Computed values

With hybrid DFT (HSE06), we obtain for ordered Cd0.4Zn0.6S (space group Cm, No. 8) a calculated VBM–CBM gap of 2.64 eV.
With hybrid DFT (HSE06), we obtain for the (11-20) facet of ordered In0.5Ga0.5P0.25Sb0.75 (space group P3m1, No. 156) (thickness t = 6.5 Å) a calculated VBM–CBM gap of 1.17 eV.